r2SCAN+rVV10 gives lattice diffusion of O in Ru (remark: the same calculation in r2SCAN missed its lab check) a diffusion barrier of interstitial O of 1.13 eV.